Calculated properties

PBEsol predicts that the Sc-Pt-Sn compound ScPt2Sn (space group #123) has a c-axis resistivity–mean free path product of 7.717 10⁻¹⁶ Ω m².